First-principles data

Task: estimate the r2SCAN result for U3B2C3 in Cmmm, No. 65.
Answer: magnetic moment per atom 0.00 Bohr magnetons per atom

Task: estimate the r2SCAN+rVV10 result for CsFeSnS3 in Fmmm, No. 69.
Answer: magnetic moment per atom 0.00 Bohr magnetons per atom